When LaCu4Ag2 (I4/mmm) is calculated with HSE06 hybrid DFT, the calculated band gap is 0.00 eV.
When Sr4PbTe5 (I4/mmm) is calculated with evGW0@r2SCAN, the calculated band gap is 1.96 eV.
When MoCu (Amm2) (on the lattice of MoAg) is calculated with DFT (PBEsol), the calculated band gap is 0.00 eV.
We ran HSE12s+SOC on Y4AgCd (P4/mmm) and found that its calculated band gap is 0.00 eV.
When ordered Sc0.5Al0.5N (P2/m) is calculated with HISS, the calculated band gap is 2.55 eV.
When W3Se2Te4 (P-6m2) is calculated with DFT-LDA, the calculated band gap is 0.64 eV.
When BaCaMg2Au4Sn2 (C222) is calculated with WC, the calculated band gap is 0.00 eV.
We ran HISS on InGaAs2 (R-3m) (remark: doubtful) and found that its calculated band gap is 0.45 eV. Experimentally, Ga0.5In0.5As (alloy, F-43m) has a band gap of 0.75 eV.